Simulation summary

1. Ti2Ba3O6 in #139, (101) slab, d_slab = 11.7 Å: SevenNet-l3i5 (machine-learned potential) surface energy 0.5 J m⁻²
2. Zr2RhAu6 in C2/m, (001) surface, 18.7 Å film: DFT (r2SCAN) N(E) within ~0.2 eV of EF 0.436 states/eV per atom
3. IrLi2Cl6 in #148, 2D slab, 1L nanosheet: DFT (r2SCAN) N(E) within ~0.2 eV of EF 0.422 states/eV per atom, spin polarization around the Fermi energy -90.76 %, largest on-site spin moment 0.599 μ_B
4. Al2SiTe in #122: PET-OMAD-S (machine-learned potential) atomic volume 26 Å^3/atom
5. FeRu2Nb in #123, (110) slab, d_slab = 8.8 Å: DFT-LDA WF 4.9 eV
6. CrKCs2Br6 in #225, (110) slab, d_slab = 7.9 Å: hybrid DFT (HSE06) largest on-site spin moment 3.016 μ_B
7. SnNi6Se2 in #107, (100) slab, d_slab = 5.5 Å: SOGGA (remark: doubtful: it includes the strain energy of another functional's geometry) surface energy 1.5 J m⁻²
8. Li2BrI in Cm: PET-OMat-S+D3(BJ) (machine-learned potential) atomic volume 27 Å^3/atom
9. PdCo, film, in (0001) orientation,, ~8 Å slab cut parallel to {111} of the cubic parent structure, with Ag occupying the outermost Pd sites: DFT (r2SCAN) magnetic moment 0.9 μ_B/atom
10. Mn3Ta2Si in #194: DFT (PBEsol) N(E) within ~0.4 eV of EF 0.970 states/eV per atom, spin polarization around the Fermi energy 47.26 %, Hill shear modulus 123.3 GPa, polycrystalline Young's modulus (Hill) 318.8 GPa, elastic tensor component C11 422.8 GPa, elastic tensor component C12 191.1 GPa
11. GaYMgS4 in #74, neutral missing S atom (VS) (next to 1 Ga, 1 Mg and 2 Y), 28-site supercell: M06 theoretical largest Eg near the Fermi energy 1.781 eV, theoretical occupied-unoccupied gap 1.781 eV
12. SnGa5Ti4 in #83, (110) slab, d_slab = 13.4 Å: DFT (r2SCAN) N(E) within ~0.2 eV of EF 0.719 states/eV per atom